Calculated properties

With r²SCAN+U, we obtain for BaSm2CoO5 [Immm] a net magnetic moment excluding 4f moments of 0.00 μB per formula unit. With DFT (r2SCAN), we obtain for Sm3Mn4Sn4 [Immm] a net magnetic moment excluding 4f moments of 0.00 μB per formula unit. With DFT (r2SCAN), we obtain for Sm$_{3}$NiSi$_{2}$ [#62] a net magnetic moment excluding 4f moments of 0.95 μB per formula unit, a magnetization μ₀M without 4f moments of 0.079 T and a spin polarization P at E$_{F}$ (%, excl. 4f moments) of 43. With DFT (r2SCAN), we obtain for Sm$_{2}$Fe$_{3}$Si$_{5}$ [#128] a net magnetic moment excluding 4f moments of 0.00 μB per formula unit. Calculations on Sr2NdCu2NbO8 [I4/mcm] with DFT (r2SCAN) yield a net magnetic moment excluding 4f moments of 0.00 μB per formula unit. With r²SCAN+rVV10, we obtain for Tb$_{6}$CoTe$_{2}$ [#26] a net magnetic moment excluding 4f moments of 0.00 μB per formula unit. Calculations on NdCoSb2 [P4/nmm] with DFT (r2SCAN) yield a net magnetic moment excluding 4f moments of 0.00 μB per formula unit. Calculations on Ba$_{2}$NdUO$_{6}$ [#12] with r²SCAN+U yield a net magnetic moment excluding 4f moments of 0.00 μB per formula unit. Calculations on ErPuI$_{6}$ [#148] with r²SCAN+rVV10 yield a net magnetic moment excluding 4f moments of 0.00 μB per formula unit. With r²SCAN+U, we obtain for SmUO4 [R-3m] a net magnetic moment excluding 4f moments of 0.00 μB per formula unit. With r²SCAN+rVV10, we obtain for Sm$_{8}$CrTe$_{13}$Cl [#36] a net magnetic moment excluding 4f moments of 2.98 μB per formula unit, a magnetization μ₀M without 4f moments of 0.051 T and a spin polarization P at E$_{F}$ (%, excl. 4f moments) of 22. Calculations on Tm$_{6}$PuO$_{12}$ [#148] with DFT (r2SCAN) yield a net magnetic moment excluding 4f moments of 2 μB per formula unit and a magnetization μ₀M without 4f moments of 0.093 T. With DFT (r2SCAN), we obtain for Nd$_{5}$Tc$_{2}$O$_{12}$ [#12] a net magnetic moment excluding 4f moments of 0.00 μB per formula unit. Calculations on DyCu3Mn4O12 [Im-3] with r²SCAN+U (remark: 4f levels left out) yield a net magnetic moment excluding 4f moments of 10.00 μB per formula unit, a magnetization μ₀M without 4f moments of 0.61 T and a spin polarization P at E$_{F}$ (%, excl. 4f moments) of 100. Calculations on TmBCO [Pmmm] with DFT (r2SCAN) yield a net magnetic moment excluding 4f moments of 0.00 μB per formula unit. Calculations on Na$_{2}$DyPuO$_{6}$ [#146] with DFT (r2SCAN) yield a net magnetic moment excluding 4f moments of 0.00 μB per formula unit.